Computed values

amorphous SiO2 after drying, with 1.4 free OH/nm² and exposed, strained Si centers, C atom (bonded to 3 H and N; one of 6 alike) of intact adsorbed HfCp(NMe2)3, adsorbed at a surface density of 0.69 × 10¹⁴ per cm²
functional: PBEsol ΔSCF on r2SCAN+rVV10 geometries
remark: its lab check passed, but had no case like this; one small patch, and a learned potential made the glass; the surface is metastable, as it has a lower form; partly dissociated, with a bond stretched by over 18%
C 1s binding energy (referenced to the vacuum level of the adsorbate-free surface, calibrated to one measured line): 291.52 eV

gaseous methanol (MeOH), C atom (bonded to 3 H and O), isolated molecule
functional: PBEsol ΔSCF on r2SCAN+rVV10 geometries
C 1s binding energy (referenced to the vacuum level, calibrated to one measured line): 292.48 eV
XPS chemical shift of C 1s vs. C bonded to 4 H in CH4(g): 1.64 eV

hydroxylated α-Al2O3(0001) surface with 15.3 bridging OH groups per nm², C atom (in C4H10AlO; bonded to H, O and 2 C) of the adsorbed product of the step O-H* + AlMe2(OiPr) → O-AlMe(OiPr)* + CH4, adsorbed at a surface density of 0.73 × 10¹⁴ per cm²
functional: PBEsol ΔSCF on r2SCAN+rVV10 geometries
remark: its lab check passed, but had no case like this; the product may have lower forms
C 1s binding energy (referenced to the vacuum level of the adsorbate-free surface, calibrated to one measured line): 290.49 eV

Ir(111) surface with a 1/4 ML (2×2) oxygen overlayer in fcc hollow sites, C atom (bonded to 3 C and Ru; one of 2 alike) of intact adsorbed Ru(EtCp)2, adsorbed at a surface density of 0.98 × 10¹⁴ per cm²
functional: RPBE ΔSCF on r2SCAN+rVV10 geometries
remark: its lab check passed, but had no case like this; partly dissociated, with a bond stretched by over 18%; the hole is probably overscreened in this small cell
binding energy Eb of the carbon 1s level with respect to the Fermi energy after calibration to one experimental line: 285.02 eV

0.5 ML O(3-fold hollow)/Mo(110)-(2×1), C atom (in C4H10AlO; bonded to 3 H and C; one of 2 alike) of reacted AlMe2(OiPr) (split into C4H10AlO (on Mo and O) and CH3 (on Mo)), adsorbed at a surface density of 0.89 × 10¹⁴ per cm²
functional: r2SCAN ΔSCF on r2SCAN+rVV10 geometries
remark: its lab check passed, but had no case like this; other products may be lower; the hole is probably overscreened in this small cell
binding energy Eb of the carbon 1s level with respect to the Fermi energy after calibration to one experimental line: 285.13 eV

gaseous benzene (C6H6), C atom (bonded to H and 2 C; one of 6 alike), isolated molecule
functional: r2SCAN ΔSCF on r2SCAN+rVV10 geometries
C 1s binding energy (referenced to the vacuum level, calibrated to one measured line): 290.32 eV
XPS chemical shift of C 1s vs. C bonded to 4 H in CH4(g): -0.52 eV
initial-state contribution to the C 1s core-level shift relative to C bonded to 4 H in gas-phase CH4: 0.74 eV
C 1s final-state shift (screening part only) vs. C bonded to 4 H in CH4(g): -1.26 eV

hydroxylated m-HfO2(-111) slab with 2.3 singly coordinated and 2.3 bridge-bonded OH groups per nm² of surface, C atom (bonded to H and 2 C; one of 3 alike) of intact adsorbed pyridine, adsorbed at a surface density of 0.76 × 10¹⁴ per cm²
functional: HSE06 ΔSCF on r2SCAN+rVV10 geometries
remark: its lab check passed, but had no case like this
C 1s binding energy (referenced to the vacuum level of the adsorbate-free surface, calibrated to one measured line): 290.85 eV

clean C54 TiSi2(001) surface, C atom (bonded to 3 H and C, and to Ti of the surface) of intact adsorbed AlEt3, adsorbed at a surface density of 0.64 × 10¹⁴ per cm²
functional: RPBE ΔSCF on r2SCAN+rVV10 geometries
remark: its lab check passed, but had no case like this; the thin slab distorts; the surface is metastable, as it has a lower form
binding energy Eb of the carbon 1s level with respect to the Fermi energy after calibration to one experimental line: 284.89 eV

dimerized Si(100) (2×1) fully covered by OH/H pairs, one per dimer, with the OH groups in line along one side of the row, C atom (in C2H6N; bonded to 3 H and N; one of 2 alike) of reacted Sn(NMe2)4 (split into C6H19N3Sn (with H from the slab, on Si) and C2H6N (on Si)), adsorbed at a surface density of 0.85 × 10¹⁴ per cm²
functional: r2SCAN ΔSCF on r2SCAN+rVV10 geometries
remark: its lab check passed, but had no case like this; other products may be lower
C 1s binding energy (referenced to the vacuum level of the adsorbate-free surface, calibrated to one measured line): 289.98 eV

bare Rh(111), C atom (bonded to 3 H and Al) of intact adsorbed AlMe2(OiPr), coverage 1.01 per nm²
functional: RPBE ΔSCF on r2SCAN+rVV10 geometries
remark: its lab check passed, but had no case like this; partly dissociated, with a bond stretched by over 18%; at best metastable, as a reacted form is lower
binding energy Eb of the carbon 1s level with respect to the Fermi energy after calibration to one experimental line: 283.27 eV

bare W(110), C atom (in CH3In; bonded to 3 H and In) of reacted InMe3 (split into CH3In (on W) and 2 × CH3 (on W)), coverage 0.88 per nm²
functional: PBEsol ΔSCF on r2SCAN+rVV10 geometries
remark: its lab check passed, but had no case like this; other products may be lower; a charge-transfer final state, so the main line may lie higher
binding energy Eb of the carbon 1s level with respect to the Fermi energy after calibration to one experimental line: 283.72 eV

pristine ruthenium (0001) substrate, C atom (bonded to H, 2 C and Ru; one of 6 alike) of intact adsorbed RuCp2, adsorbed at a surface density of 0.99 × 10¹⁴ per cm²
functional: PBEsol ΔSCF on r2SCAN+rVV10 geometries
remark: its lab check passed, but had no case like this; partly dissociated, with a bond stretched by over 18%; at best metastable, as a reacted form is lower
binding energy Eb of the carbon 1s level with respect to the Fermi energy after calibration to one experimental line: 284.73 eV

pristine β-Si3N4(0001), C atom (bonded to H and 2 C, and to Si of the surface; C-C 1.47 to 1.57 Å, C-surface Si 1.95 Å) of intact adsorbed aniline, adsorbed at a surface density of 0.67 × 10¹⁴ per cm²
functional: r2SCAN ΔSCF on r2SCAN+rVV10 geometries
remark: its lab check passed, but had no case like this; the surface is metastable, as it has a lower form
C 1s binding energy (referenced to the vacuum level of the adsorbate-free surface, calibrated to one measured line): 290.30 eV

hydroxylated monoclinic ZrO2(-111), with 4.5 bridging OH per nm², C atom (in C6H18HfN3; bonded to 3 H and N; one of 6 alike) of the adsorbed product of the step O-H* + Hf(NMe2)4 → O-Hf(NMe2)3* + HNMe2, coverage 0.75 per nm²
functional: PBEsol ΔSCF on r2SCAN+rVV10 geometries
remark: its lab check passed, but had no case like this; the product may have lower forms
C 1s binding energy (referenced to the vacuum level of the adsorbate-free surface, calibrated to one measured line): 290.03 eV

(111)-oriented TiN with one NH on every N site of the next growth layer, C atom (in C6H18HfN3; bonded to 3 H and N; one of 6 alike) of the adsorbed product of the step N-H* + Hf(NMe2)4 → N-Hf(NMe2)3* + HNMe2, adsorbed at a surface density of 1.08 × 10¹⁴ per cm²
functional: PBEsol ΔSCF on r2SCAN+rVV10 geometries
remark: its lab check passed, but had no case like this; an idealized termination; the product may have lower forms; the hole is probably overscreened in this small cell
binding energy Eb of the carbon 1s level with respect to the Fermi energy after calibration to one experimental line: 285.78 eV

clean (110) surface of RuAl, C atom (in C12H13Ru; bonded to H and 2 C, and to 2 Ru of the surface) of reacted (benzene)(1,3-cyclohexadiene)ruthenium (split into C12H13Ru (on Al and Ru) and H (on Ru)), adsorbed at a surface density of 1.00 × 10¹⁴ per cm²
functional: RPBE ΔSCF on r2SCAN+rVV10 geometries
remark: its lab check passed, but had no case like this; other products may be lower
binding energy Eb of the carbon 1s level with respect to the Fermi energy after calibration to one experimental line: 284.73 eV

hydroxylated hexagonal La2O3(0001) (10.0 OH/nm²), C atom (in C2H5S; bonded to 2 H, C and S) of reacted EtSH (split into C2H5S (on La) and H (on O)), adsorbed at a surface density of 0.83 × 10¹⁴ per cm²
functional: HSE06 ΔSCF on r2SCAN+rVV10 geometries
remark: its lab check passed, but had no case like this; one of several forms of this termination; the surface is metastable, as it has a lower form; other products may be lower; a little less sure, as it converged slowly
C 1s binding energy (referenced to the vacuum level of the adsorbate-free surface, calibrated to one measured line): 289.09 eV

gaseous tris(methylcyclopentadienyl)yttrium (Y(MeCp)3), C atom (bonded to H, 2 C and Y; C-C 1.41 to 1.42 Å, C-Y 2.65 Å; one of 6 alike), isolated molecular species
functional: RPBE ΔSCF on r2SCAN+rVV10 geometries
remark: its lab check passed, but lacked some of these elements
C 1s binding energy (referenced to the vacuum level, calibrated to one measured line): 289.33 eV
XPS chemical shift of C 1s vs. C bonded to 4 H in CH4(g): -1.51 eV

uncovered (111) face of CoSi2 with a terminal silicon–cobalt–silicon trilayer, C atom (bonded to 2 H, N and C; one of 2 alike) of intact adsorbed HNEt2, adsorbed at a surface density of 0.91 × 10¹⁴ per cm²
functional: r2SCAN ΔSCF on r2SCAN+rVV10 geometries
remark: its lab check passed, but had no case like this
binding energy Eb of the carbon 1s level with respect to the Fermi energy after calibration to one experimental line: 285.93 eV

Si0.5Ge0.5(100) slab with one Si-bound OH and one Ge-bound H per dimer, alternating between the two sides of the row, C atom (in C2H4O2; bonded to 2 O and C, and to Ge of the surface) of reacted acetic acid (inserted into a surface Ge-Si bond), adsorbed at a surface density of 0.82 × 10¹⁴ per cm²
functional: r2SCAN ΔSCF on r2SCAN+rVV10 geometries
remark: one random arrangement of the alloy; other products may be lower
C 1s binding energy (referenced to the vacuum level of the adsorbate-free surface, calibrated to one measured line): 291.77 eV

bare Ge(100), with buckled dimers (p(2×2)), C atom (in C5MoO5; bonded to O and Mo; one of 5 alike) of reacted Mo(CO)6 (split into C5MoO5 (on Ge) and CO (on Ge)), coverage 0.78 per nm²
functional: HSE06 ΔSCF on r2SCAN+rVV10 geometries
remark: its lab check passed, but had no case like this; other products may be lower; less sure, as electrons probably drifted into a level that the hole pulls down
C 1s binding energy (referenced to the vacuum level of the adsorbate-free surface, calibrated to one measured line): 291.70 eV